At the PET-OMat-S (machine-learned potential) level, orthorhombic B4 Co1 Cr6 Fe1 (space group Amm2) (+0.8% biaxial strain parallel to (001)) shows an energy relative to the unstrained structure of 1.877 meV atom⁻¹ and a ⟨σ∥⟩ (tension positive) of 3.965 GPa.
At the r2SCAN level, tetragonal Ni1 Se4 Y5 (space group I4/m) (+1.6% biaxial strain parallel to (001)) shows an average volume per atom of 25 Å³ per atom.
According to r2SCAN, hexagonal Ni3 Si2 V1 (space group P-6m2) has an average DOS within approximately ±0.2 eV of the Fermi level of 0.687 states/eV per atom.
According to PET-OMat-S+D3(BJ) (machine-learned potential), monoclinic ordered Sn1.5Si1.5N4 (space group C2) has an average volume per atom of 12 Å³ per atom.
According to PBEsol, Zn5S2Se2Te (space group C2/m) (remark: without LO-TO splitting) has a highest phonon wavenumber at q = 0 (without LO–TO splitting) of 262 cm⁻¹.
At the r2SCAN level, trigonal Ca2 Hg1 O3 (space group P-3m1) shows a lowest q = 0 optical phonon frequency ν_opt (minus sign if imaginary) of 77.95 cm⁻¹.
At the HSE06 level, tetragonal Cd1 Hf1 N2 (space group I4_1/amd) (cell parameters taken from ZnHfN2) shows a calculated lowest direct band-gap energy E_dir of 3.444 eV and an optical transition energy (median) of 7.028 eV.
According to MACE-MPA-0 (machine-learned potential), rhombohedral C5 Ge2 Si5 Sn2 (space group R3m) has an elastic stiffness coefficient c44 of 50.38 GPa, a VRH Poisson's ratio of 0.297, a HV (empirical estimate) of 7.908 GPa, a longitudinal sound velocity vl (polycrystalline) of 6.263 km s⁻¹, a shear sound speed (polycrystalline) of 3.364 km s⁻¹ and a θD^el of 454.0 K.